At the HSE06 level, V_O with added N near the a-HfO2/a-InGaZn4O7 interface (0.2 Å into the amorphous HfO2 from interface 1) (remark: one site in one model; includes a wider rearrangement of the stack; this method missed its lab check) shows a transition level above valence band of amorphous InGaZn4O7 (+4/+2) of 1.89 eV.